DFT results

At the HISS level, a thin (110)-oriented layer of Cu8Sb (about 11 Å thick) shows a calculated band gap of 0.00 eV.
At the PBEsol level, a (110) slab of alpha-sodium trioxovanadate(V) (13.8 Å film) shows a surface energy of 0.28 J/m².